tetragonal Ga4RhLaGe2 in P4/mmm | DFT (r2SCAN) | n(La 5d) per atom summed over filled states 2.1 | E_F-referenced center of mass of the occupied La 5d partial DOS -2.96 eV | n(La 4f) per atom summed over filled states 0.2 | E_F-referenced center of mass of the occupied La 4f partial DOS -1.28 eV | n(Rh 4d) per atom summed over filled states 8.4 | E_F-referenced center of mass of the occupied Rh 4d partial DOS -2.85 eV
orthorhombic PrO4N in Aem2 | r2SCAN+rVV10 | CBM effective mass 3.50 m0
cubic Co4FeHf in F-43m | DFT (r2SCAN) | first-neighbor distance r(Co–Co) 2.37 Å | minimum iron–cobalt bond distance d_min 2.78 Å | minimum hafnium–cobalt bond distance d_min 2.78 Å
orthorhombic CoNpGe2 in Cmcm | DFT (r2SCAN) | minimum cobalt–germanium bond distance d_min 2.27 Å | minimum neptunium–germanium bond distance d_min 3.11 Å
monoclinic AlZnMg2 in Cm | DFT (r2SCAN) | average Mg Bader charge 1.46 e | average Zn Bader charge -1.55 e | average Al Bader charge -1.38 e
orthorhombic ReTb2B6 in Pbam | DFT (r2SCAN) | cell volume per atom 11 Å^3/atom
monoclinic VIn2F6 in P2_1/c | r2SCAN+U | m_e* (5° from c*) 0.69 m0 | effective electron mass at 5° to the a direction 5.4 m0 | electron effective mass m_e* along the b direction 16 m0
tetragonal Al5V4Ti in P4/mmm | DFT (r2SCAN) | average Bader volume per Ti atom 12.6 Å^3 | average Bader volume per V atom 13.7 Å^3 | average Bader volume per Al atom 16.0 Å^3
rhombohedral Sb2Te2S in R-3m | r2SCAN+rVV10 | ratio of bulk modulus to shear modulus 1.59 | P-wave velocity V_P 3.14 km s⁻¹ | sound velocity v_T (shear mode) 1.84 km s⁻¹ | average speed of sound 2.04 km s⁻¹ | Debye temperature T_D 195 K | glass limit of κ_lat 0.39 W m-1 K-1
weberite InMgNa2F7 | DFT (r2SCAN) | ratio of bulk modulus to shear modulus 1.57 | P-wave velocity V_P 5.28 km s⁻¹ | sound velocity v_T (shear mode) 3.10 km s⁻¹ | average speed of sound 3.43 km s⁻¹ | Debye temperature T_D 439 K | glass limit of κ_lat 1.2 W m-1 K-1
C9H9BN6O3 in P63/m | r2SCAN+rVV10 | hull distance 195 meV/atom | cohesive energy of the solid 5.14 eV per atom | ρ 1.62 g cm⁻³
tetragonal VSrHO2 in P4/mmm | DFT (r2SCAN) | average Sr Bader charge 1.58 e | average V Bader charge 1.76 e | average O Bader charge -1.37 e | average H Bader charge -0.61 e
tetragonal GaCu2YSi in I4mm | DFT (r2SCAN) | average Y Bader charge 1.71 e | average Cu Bader charge -0.39 e | average Ga Bader charge -0.40 e | average Si Bader charge -0.54 e
orthorhombic VAg3Te4 in Pmn2_1 | r2SCAN+rVV10 | calculated E_g^dir (with SOC) 0.45 eV
rhombohedral AlAu4Sc2Ca in R-3m | DFT (r2SCAN) | unscreened intraband plasma energy 3.44 eV | minimum unscreened ħω_p over polarizations 3.37 eV | lowest bulk plasmon energy 12.05 eV | quasi-static Q_LSPR (−ε_1/ε_2) at 633 nm 0.45 | solar absorptance α_s (opaque) 38 % | fraction of daylight transmitted by a 10-nm-thick film 30 %
orthorhombic ZnRh5B2 in Immm | DFT (r2SCAN) | worst-axis resistivity scaling figure of merit ρ_0 × λ 13.6 ×10⁻¹⁶ Ω m²
CaCrO3 in P-1 | r2SCAN+U | ΔH_f -2.6 eV per atom
orthorhombic KScSe2O6 in Pnma | DFT (r2SCAN) | hole mass along the a-axis 1.2 m0 | effective hole mass along the crystallographic c axis 2.3 m0 | m_h* (∥ b) 5.9 m0
monoclinic AlGa2La in C2/m | DFT (r2SCAN) | ΔH_f -0.7 eV per atom
tetragonal Zn7AuY2 in P-4m2 | DFT (r2SCAN) | N(E_F) with SOC 0.50 per eV per atom
tetragonal Ga2In2Au in P4/mbm | DFT (r2SCAN) | n(Ga 4s) per atom summed over filled states 1.2 | E_F-referenced center of mass of the occupied Ga 4s partial DOS -6.05 eV | n(Ga 4p) per atom summed over filled states 2.1 | E_F-referenced center of mass of the occupied Ga 4p partial DOS -3.87 eV
Y3Cu4Zn4 in Immm | DFT (r2SCAN) | reflectance at 450 nm 49 % | reflectance at 550 nm 72 % | reflectance at 633 nm 78 % | reflectance at 650 nm 78 %
Rh4PdPt2 in R-3m | DFT (r2SCAN) | imaginary dielectric function ε_2 (interband only) at 0.5 eV 212 | imaginary dielectric function ε_2 (interband only) at 0.75 eV 98 | imaginary dielectric function ε_2 (interband only) at 1 eV 62 | imaginary dielectric function ε_2 (interband only) at 1.25 eV 47 | imaginary dielectric function ε_2 (interband only) at 1.5 eV 37 | imaginary dielectric function ε_2 (interband only) at 2 eV 23
Ag5Bi2O6 in P-31m | DFT (r2SCAN) | net spin moment with SOC 0.64 μB per formula unit